DFT results

crystal; case; method; remark; interlayer E_bind (per interface) [meV/Å^2]
3-layer stack of BN in Ab Ba Ab stacking; stacking listed bottom to top, anions in uppercase; rev-vdW-DF2; "not checked against measurements; this method probably binds layers somewhat too strongly"; 20.69